Compound  System  Theory  Remark  Result
reaction of H₃PO₄ with Si(NH₂)₃–N(CH₃)SiH₃ (model compound for SiCN) that cleaves the Si–N linkage in aqueous solution  3 additional explicit water molecules, 1 M etchant, associative mechanism  ωB97M-V/SMD//B3LYP-D4  this method missed its lab check; the change with temperature is unreliable; probably overstates the barrier, as another protonated group would leave first; ωB97M-V's Si-N barriers are far below those from measured etch rates  free energy of activation ΔG_act (80 °C, max. rise from reactants or any prior minimum, even off-path) 63.3 kJ/mol; log10(k_Eyring/s⁻¹) per bond at 80 °C with 1 mol/L etchant 3.5; free energy of activation ΔG_act (160 °C, max. rise from reactants or any prior minimum, even off-path) 65.0 kJ/mol; log10(k_Eyring/s⁻¹) per bond at 160 °C with 1 mol/L etchant 5.1
the aqueous oxidation of the Si-Si bond of SiH(OSiH3)(SiH3)-SiH3 (a cluster model of silicon's native oxide) by H2SO5  3 further explicit waters, etchant at 1 mol/L, its parts already together, multistep oxidation  ωB97M-V/SMD//B3LYP-D4  this method missed its lab check; the change with temperature is unreliable  maximum Gibbs energy rise from the reactants or any minimum to a later transition state at 80 °C 119.3 kJ/mol; common logarithm of the transition-state theory (TST) rate per bond per second with 1 molar pre-associated etchant at 80 °C -4.8; maximum Gibbs energy rise from the reactants or any minimum to a later transition state at 130 °C 128.8 kJ/mol; common logarithm of the transition-state theory (TST) rate per bond per second with 1 molar pre-associated etchant at 130 °C -3.8